KRhSe$_2$ (space group P$\bar{3}$m1)
functional: r2SCAN meta-GGA
reciprocal of the direction-averaged inverse hole effective mass: 1.421 m_0